DFT results

PBEsol ΔSCF on r2SCAN+rVV10 geometries gives an F atom (in F2N; bonded to N; F-N 1.39 Å) of reacted NF3 (split into F2N (on N) and F (on Hf)) on monoclinic HfO<sub>2</sub>(001) after amination, with bridge-bonded NH<sub>2</sub> at 3.8 nm⁻² and bridge-bonded OH at 3.8 nm⁻² (θ = 0.95 nm⁻²) (remark: not checked against measurements; the surface is metastable, as it has a lower form; other products may be lower; less sure, as electrons probably drifted into a level that the hole pulls down) a ΔBE(F 1s) vs. F bonded to N in NF<sub>3</sub>(g) of -2.58 eV.
HSE06 ΔSCF on r2SCAN+rVV10 geometries gives an F atom (in C5H4F3O2, which has no bond to the surface; bonded to C; one of 3 alike) of reacted trifluoroacetylacetone (enol) (split into C5H4F3O2 (with no bond to the surface) and H (on N)) on (0001)-oriented β-Si<sub>3</sub>N<sub>4</sub> with surface concentrations of 6.0 × 10¹⁴ NH<sub>2</sub>/cm² and 6.0 × 10¹⁴ NH/cm² (θ = 0.67 nm⁻²) (remark: not checked against measurements; other products may be lower) a core-level F 1s binding-energy shift (relative to F bonded to C in gaseous Htfac) of -2.17 eV.